First-principles data

vdW-DF-cx run on MgS in P6_3mc, no. 186, initialized in the P63mc phase (remark: doubtful: it includes the strain energy of another functional's geometry) finished: relative energy vs. the P3m1 polymorph = -1.90 meV atom⁻¹
HSE06 run on UPdSb in P6_3/mmc, no. 194 (remark: doubtful: it includes the strain energy of another functional's geometry) finished: ΔE_f = -0.81 eV atom⁻¹
HSE06 run on LaYSi2O7 in C2, no. 5, C2 site ordering, fraction of unlike pairs = 100% finished: a-axis length = 7.069 Å, unit-cell edge length b = 9.173 Å, lattice parameter c = 4.743 Å, D_calc = 4.356 g/cm³, mean distance to the closest neighbouring atom = 1.752 Å
PBEsol run on Sn3Si3C4Ge2 in Cm, no. 8, biaxially strained by +1.6% in the (001) plane, cell otherwise fixed finished: N(E) within ~0.4 eV of E_F = 0.187 states/eV per atom, strain energy E_s = 5.807 meV atom⁻¹, ⟨σ_∥⟩ (tension positive) = 3.493 GPa
PBEsol run on USn in R-3m, no. 166, uniaxial [0001] strain of +2.4%, laterally clamped finished: mean distance to the closest neighbouring atom = 3.082 Å, minimum distance from Sn to its nearest neighbors = 3.082 Å, distance from Sn to its farthest first-shell neighbor = 3.337 Å
MACE-MPA-0+D3(BJ) (machine-learned potential) run on Sr2TiSnO6 in Pmm2 finished: average volume per atom = 12.8 Å3/atom
HISS run on LuB12 in Fm-3m finished: average volume per atom = 7.8 Å3/atom
r²SCAN+SOC run on Zr2Co3Ni in R-3m, no. 166, (10-10) biaxial strain, ε = +1.5% finished: theoretical band-gap energy = 0.00 eV
PET-OMat-S+D3(BJ) (machine-learned potential) run on BiGaCl6 in R-3, no. 148 (remark: without LO-TO splitting) finished: highest optical phonon frequency at Γ = 298 cm^-1
HSE06 run on L12 VRh3, (001) biaxial strain, ε = -1.6% finished: theoretical band-gap energy = 0.00 eV
HSE06+D3 run on COS in R3m, no. 160, under 6 GPa pressure finished: a-axis length = 5.429 Å, lattice parameter c = 5.488 Å, D_calc = 2.136 g/cm³, mean distance to the closest neighbouring atom = 1.286 Å, minimum distance from S to its nearest neighbors = 1.537 Å, distance from S to its farthest first-shell neighbor = 1.537 Å [experimental value: COS (F0_2, R3m) at ambient pressure: a = 6.21, c = 5.87 Å (below 135 K)]
PET-OMat-S (machine-learned potential) run on KFeHf2O6 in Amm2 (remark: not the ground state; without LO-TO splitting) finished: highest optical phonon frequency at Γ = 804 cm^-1
r2SCAN run on tetragonal TlInTe2 in I4/mcm finished: C33 = 59.39 GPa, C44 = 13.08 GPa, Poisson's ratio ν_H in the Hill approximation = 0.262, polycrystalline longitudinal sound velocity = 2.406 km/s, S-wave velocity of the polycrystalline material = 1.368 km/s, θ_D from elastic constants = 139.6 K [experimental value: Debye temperature 148 K (TlSe type)]
r2SCAN run on Zn2PtO4 in Cmmm, no. 65 finished: m_e* = 0.30 m_e
PBEsol run on MnAu8Cu2 in C2/m, -1.5% biaxial strain in the (100) plane finished: average volume per atom = 15.7 Å3/atom
r2SCAN run on FeCoNi2B4 in Pm, no. 6, -3% uniaxial strain parallel to [100] finished: average volume per atom = 7.7 Å3/atom